Simulation summary

| formula | space group | case | theory | remark | common logarithm of the equilibrium I-to-host atom ratio in solid solution at 100 °C | common logarithm of the equilibrium I-to-host atom ratio in solid solution at 400 °C | common logarithm of the equilibrium I-to-host atom ratio in solid solution at 800 °C |
|---|---|---|---|---|---|---|---|
| Al | Fm-3m | iodine interstitial, I takes a site of Al and pushes that atom out, under 1 bar each of HI and H2, if no compound forms | RPBE on rescaled r2SCAN geometries | not checked against measurements; the small cell strains the interstitial, raising its energy | -83.7 | -48.1 | -31.5 |
| RhSi | Pnma | iodine interstitial, I takes a site of Si and pushes that atom out, under 1 bar of I2, if no compound forms | r²SCAN | not checked against measurements; the lowest interstitial has a host atom off its site, which may take a high barrier to reach; the small cell strains the interstitial, raising its energy | -86.0 | -49.8 | -33.0 |
| HfN | Fm-3m | iodine interstitial, I takes a site of N and pushes that atom out, under 1 bar of I2, if no compound forms | RPBE on rescaled r2SCAN geometries | not checked against measurements; the lowest interstitial has a host atom off its site, which may take a high barrier to reach; the small cell strains the interstitial, raising its energy | -188.8 | -106.6 | -68.5 |